First-principles data

DD-RSH-CAM gives Na on Al's site in InAlP2 in P-4m2 a nearest-neighbour Na–Al distance, charge state +4 of 2.64 angstrom, an off-center displacement of Na (charge state +4) of 2.64 angstrom, a nearest-neighbour Na–Al distance, charge state +2 of 2.67 angstrom, an off-center displacement of Na (charge state +2) of 2.67 angstrom, a nearest-neighbour Na–P distance, charge state 0 of 2.65 angstrom and an off-center displacement of Na (charge state 0) of 0.27 angstrom.